[ωB97M-V//ωB97X-D3(BJ)] gas-phase dissociation WCl5(NMe3) → WCl4(NMe3) + Cl (remark: not checked against measurements): bond dissociation energy at 0 K = 2.37 eV
[r²SCAN+rVV10//rev-vdW-DF2] Mo((CH3)3CN)2Cl2 adsorbed on Mo(110) precovered with 11.4 Si per nm², supercell area of 1.75 nm² (remark: the same calculation in rev-vdW-DF2 missed its lab check on clean surfaces; the surface itself rearranges; an adsorbed state may be short-lived; it may split as it lands; the clean surface was searched harder than the layer): change in adsorption energy from the clean surface (positive if weaker) = 3.08 eV
[DFT-PBEsol] H2S/zb-ZnS(110) (one molecule per top-layer Zn, 1/3 dissociated into SH and H), band of the S-H stretch of weakly hydrogen-bonded SH2 bonded to Zn (the highest in wavenumber of 3 such; one mode per cell) at the reacting site before the step S-H* + SiMe3(NMe2) → S-SiMe3* + HNMe2, 1.2 nm² surface cell: harmonic wavenumber = 2245 cm-1
[rev-vdW-DF2] H2O + Cl → HCl + OH reaction with all species adsorbed on Si/Ti-terminated Ti5Si3(0001) (remark: this method missed its lab check; the program warned about an electronic state): activation barrier from the separately adsorbed reactants = 1.29 eV
[TASK] interstitially incorporated O close to where the SiO2 film meets the 4H-SiC(11-20) substrate, 1.4 Å into the 4H-SiC from interface 1, bonded to 2 Si at charge +2, bonded to 3 Si at charge -2 (remark: one site in one model; shallow levels aren't counted; includes a wider rearrangement of the stack; its rebonding leaves an atom further out short of a bond; the defect moves or rebonds away from this site): stable charge with the Fermi level at the VBM of 4H-SiC = 1 e, stable charge with the Fermi level at the CBM of 4H-SiC = 0.00 e
[RPBE on rescaled rev-vdW-DF2 geometries] subsurface interstitial N under the Ni/Si-terminated NiSi(010) surface, axes b < a < c, the most weakly bound atom of an adsorbed layer of 5.2 N atoms/nm² (3 per cell), with the others left on the surface, most stable site 2.15 to 4.3 Å deep (remark: the same calculation in rev-vdW-DF2 missed its lab check on pure metals): energy relative to N on the surface = 2.59 eV
[DFT-HSE06] diamond cubic Si [Fd-3m], Se on Si's site next to Te on Si's site, charge +1, spin 1/2, about C3v symmetry (remark: probably depends on the cell's size; sensitive to the k-mesh): net spin on all the Se atoms = 0.03 electrons, net spin on all the Si atoms = 0.96 electrons, net spin on all the Te atoms = 0.01 electrons
[HSE06 on r²SCAN geometries] amorphous multicomponent oxide with In, Ga and Zn cations in a mole ratio of 2:1:1, O atom (bonded to 2 In and 2 Zn at 1.93 to 2.20 Å), pristine, quenched model 8 (remark: such values missed their lab check; a learned potential made the glass; the sign means little, as η is near 1): quadrupole coupling C_Q of ¹⁷O = -0.71 MHz
[DFT-r2SCAN] corundum (aluminium oxide), iron at an interstitial site, charge state +1, 3 unpaired electrons: on-site force constant of Fe (softest direction) = 15.2 eV/Å², on-site force constant of Fe (intermediate direction) = 15.6 eV/Å², on-site force constant of Fe (stiffest direction) = 26.0 eV/Å²
[DFT-r2SCAN] amorphous GaZnO_x (Ga/Zn = 1/2), O atom (bonded to 3 Ga; 3.03 Å from the defect) at an O vacancy (charge 0; the missing O was bonded to 2 Ga and 1 Zn; nearest metals Zn at 1.5 Å, Ga at 1.9 Å, Ga at 2.4 Å, Zn at 3.2 Å and Zn at 3.4 Å) (remark: such values missed their lab check; a learned potential made the glass): quadrupole coupling C_Q of ¹⁷O = 5.10 MHz, field-gradient asymmetry η = 0.35
[DFT-r2SCAN] V_O in an Mo(110)/m-HfO2(010)/Mo(110) stack, in monoclinic HfO2, 4.1 Å from the outermost electrode layer at interface 2, site with 4 Hf nearest neighbours, areal density 9.4×10¹³ cm⁻² (remark: one site in one model; only metastable here; not checked against measurements): formation energy at the electrode's Fermi level (against O2 molecules) = 6.48 eV, scavenging energy to move this site's O into the electrode (negative if favourable) (between the electrode's inner atoms) = 5.70 eV, energy to move this site's O to the nearer interface (negative if favourable) = 1.55 eV
[DFT-r2SCAN] amorphous InZnO_x (In/Zn = 1/2), O atom (bonded to 1 In and 3 Zn; 3.68 Å from the defect) at interstitial H (charge -1; as H on metal; nearest metals Zn at 1.7 Å, Zn at 1.7 Å, Zn at 2.6 Å, Zn at 2.7 Å and Zn at 2.9 Å) (remark: not checked against measurements; a learned potential made the glass; usually not the lowest form at this charge; includes a lasting rearrangement of the glass; without the cell's charged background, about 0.2 eV higher per unit of positive charge; with the core hole its sign may differ): initial-state O 1s binding-energy shift (relative to its element's mean in the defect-free film) = -0.32 eV, initial-state O 1s binding-energy shift (relative to the same atom without the defect) = 0.07 eV
[harmonic transition-state theory on rev-vdW-DF2] H2O* dissociation to OH* and H* on the Rh(211) surface with 1.7 preadsorbed EtCp ligands per nm², supercell area of 1.78 nm² (remark: this method missed its lab check on clean surfaces' barriers; any barrier to entering the layer is left out): log10 of the reaction probability per collision from the gas (300 °C, if the layer doesn't block it) = -2.3
[transition-state theory on r²SCAN+rVV10] atomic F on a single HfS2 sheet (1T polytype, isolated adatom) (remark: this method missed its lab check on barriers; may depend on the cell and k-mesh): rate per path of hopping in the easiest direction (25 °C) = 0.034 s⁻¹, rate per path of hopping in the easiest direction (100 °C) = 24 s⁻¹, rate per path of hopping in the easiest direction (250 °C) = 41000 s⁻¹, rate per path of hopping in the easiest direction (400 °C) = 2.6e+06 s⁻¹
[DFT-PBEsol] N diffusion along the coincidence interface of Ru(0001) with N-terminated TiN(111), 16:13 coincidence cell, rotation angle 13.9°, TiN strained by 0.3% and 0.3% (remark: the same calculation in r2SCAN missed its lab check; an idealized interface; some host atoms leave their sites in the lowest form): energy of the interstitial N above the most stable state of N there = 0.00 eV
[DD-RSH-CAM] Al7BN8 [Cm, monoclinic], iron at an interstitial site, alloy with ordered site occupancies (remark: a lower state may be missing; this method missed its lab check on levels): zero phonon line (electron capture at charge +2) = 3.16 eV, relaxation energy (electron capture at charge +2) = 1.30 eV, mean phonon energy (electron capture at charge +2) = 84 meV, lower bound on the Huang Rhys factor (electron capture at charge +2) = 15.5, classical barrier to nonradiative capture (electron capture at charge +2) = 0.67 eV, emission peak if radiative (electron capture at charge +2) = 1.86 eV
[DD-r²SCAN] monoclinic hafnium dioxide, defect pair of lutetium on the hafnium site and tantalum on the hafnium site, ground-state configuration in each charge state (remark: the supercell may bias an open shell's anisotropy; not checked against measurements): slope of the formation energy with tensile biaxial strain in the (001) plane (charge -1, Fermi level at the valence band top) = -83 meV/%, slope of the formation energy with tensile strain under uniaxial stress along [100] (charge -1, Fermi level at the valence band top) = -70 meV/%
[r²SCAN+rVV10] amorphous-phase ZnSnO3, reaction Zn-O + NH3 → Zn-NH2 + H-O of one molecule with one Zn-O bond, one typical site: 2.09 Å bond, attacked Zn with 4 O neighbors, leaving O with 2 Sn and 1 Zn neighbors, angles to the bond 95° and 140° (remark: this method missed its lab check on reaction energies; a learned potential made the glass; other bonds change too; the search is unsure in glasses with a metal): free energy of reaction (each gas at 1 bar, 25 °C) = 1.41 eV, free energy of reaction (each gas at 1 bar, 400 °C) = 2.08 eV, free energy of reaction (each gas at 1 bar, 900 °C) = 2.95 eV
[HSE06-D3(BJ) on r²SCAN+rVV10 geometries] one S atom on suspended graphene with a hexavacancy whose 6 rim carbons are each passivated by one F (remark: barely checked against measurements): binding energy (at its deepest site, against the free atom, positive if bound) = 1.21 eV, energy relative to an adatom on the pristine sheet (at its deepest site) = -0.68 eV
[r²SCAN+rVV10] rock-salt GaN co-doped with 25 at.% Be and 25 at.% Si (cation basis), relaxed lattice parameters and positions (zero stress), one Ga24Be12Si12N48 SQS, no configurational averaging: volume per cation site = 17.39 Å³
[r²SCAN+rVV10] single adsorbed titanium atom on (0001)-oriented ruthenium strained 1.5% in biaxial tension: distance to the nearest Ru atom (at its lowest site) = 2.37 Å, height above the clean surface's outermost atom (at its lowest site) = 1.73 Å, Bader charge (at its lowest site) = 1.11 e, magnitude of its Hirshfeld spin moment (at its lowest site) = 0.00 μB
[DFT-r2SCAN] molybdenum monophosphide (MoP) [P-6m2, hexagonal], carbon at an interstitial site, another low-energy configuration, C with 1 P and 3 Mo neighbors and 0.95 Å from the closest P site of the perfect crystal, host P pushed off-site: Bader charge of C = -1.60 e, Bader volume of C = 10.1 Å³
[HSE06 ΔSCF on r²SCAN+rVV10 geometries] AlN(0001) surface with three F atoms per four surface Al atoms, surface F atom (bonded to Al; 0.2 Å below the adsorbate-free surface's top heavy atom; one of 3 alike) beside intact adsorbed H2O, adsorption density 1.00 nm⁻² (remark: its lab check passed, but had no case like this; the slab has an unscreened polarization field; the slab's own field lowers the top's lines by roughly 0.55 eV against the substrate's; a bond of the surface opens): core-level F 1s binding energy (from the vacuum level of the adsorbate-free surface, calibrated to one measured line) = 690.79 eV
[DFT-HSE06] B-tantalum(V) oxide, platinum on the tantalum site: distance from the Pt atom to its nearest neighbour, O (charge -5) = 1.95 Å, displacement of the Pt atom from the lattice site (charge -5) = 1.19 Å
[DFT-r2SCAN] Ti-doped monoclinic HfO2 (P21/c) with 6.25% of cation sites substituted, lattice-matched to the polar phase's (001) plane under +2% biaxial strain, own minimum-energy orientation, cation disorder from a single Hf30Ti2O64 SQS (remark: not checked against measurements): energy relative to the polar Pca21 film = -92.4 meV per formula unit
[rev-vdW-DF2] solid Mn(C17H23)2 (C17H23 has SMILES CC(C)(C)c1c[c-](C(C)(C)C)c2ccccc12), molecular crystal, space group P21/c, Z = 4 in the primitive cell (remark: this method missed its lab check on differences between like compounds; this functional's sublimation energies depend on the pseudopotentials): static sublimation energy (no vibrations) = 160.6 kJ/mol, sublimation enthalpy at 298 K (estimated as the static energy minus 2RT) = 155.6 kJ/mol, energy to separate the crystal into unrelaxed molecules = 165.7 kJ/mol, energy change of a free molecule on relaxing from its shape in the crystal = -5.1 kJ/mol
[LAK on r²SCAN geometries] amorphous multicomponent oxide with In, Ga and Zn cations in a mole ratio of 3:2:1, O atom (bonded to 2 In and 1 Ga; 3.09 Å from the defect) at an O vacancy holding two H (charge +2; as one H on metal and a hydroxyl; the missing O was bonded to 2 In and 1 Ga; nearest metals In at 2.0 Å, In at 2.1 Å, Ga at 2.8 Å, Ga at 3.0 Å and Ga at 3.4 Å) (remark: such values missed their lab check; a learned potential made the glass): quadrupole coupling C_Q of ¹⁷O = 4.47 MHz
[G0W0@ωB97X-D3(BJ)//ωB97X-D3(BJ)] gaseous Rh(acac)(cod), name: (acetylacetonato)(1,5-cyclooctadiene)rhodium (remark: not checked against measurements): binding energy of occupied level 37 (counted from the highest, with levels of like energy grouped) = 25.8 eV, binding energy of occupied level 38 (counted from the highest, with levels of like energy grouped) = 31.0 eV
[TASK on r²SCAN geometries] monoclinic β polymorph of Ga2O3 (C2/m) with Ga-site Ta doping (site fraction 8.33%, dopant density 3.2×10²¹/cm³), ordered array of neutral impurities, 6 nearest-neighbor O, pure host's r2SCAN lattice, local symmetry C_s, spin-orbit coupling neglected (remark: not checked against measurements; one dopant per cell can't show mixed charge states; dopant states pin the Fermi level, so the carrier count is an estimate): number of free electrons per dopant = 0.40
[DFT (LDA)] Ca-doped polar orthorhombic Hf0.75Zr0.25O2 (Pca2₁) with Ca on 3.12% of cation sites and charge-compensating vacancies on 1.56% of O sites, relaxed lattice parameters and positions (zero stress), one Hf23Zr8CaO63 SQS, no configurational averaging (remark: not checked against measurements): lattice constant a = 5.193 Å, lattice constant b = 4.990 Å, lattice constant c = 5.025 Å
[rev-vdW-DF2] NO adsorbed on Ir(111) precovered with 7.8 Cl per nm², 1.03 nm² cell (remark: the layer rearranges into a higher form than its reference, and a lower one may exist; the search may have missed a lower arrangement of the layer): net Bader charge on the adsorbate = -0.10 e, work function change on adsorption = -0.15 eV, highest harmonic wavenumber of the adsorbate = 1872 cm-1
[harmonic transition-state theory on rev-vdW-DF2] the reaction SiClI* → SiI* + Cl* on Co/Si-terminated CoSi2(110) (remark: this method missed its lab check on barriers; the barrier may be too low, as DFT didn't follow the whole path): log10 of the forward rate constant in s⁻¹ (200 °C) = 8.5, log10 of the forward rate constant in s⁻¹ (300 °C) = 9.2, log10 of the forward rate constant in s⁻¹ (400 °C) = 9.7, log10 of the backward rate constant in s⁻¹ (300 °C, per site at unit coverages) = 6.9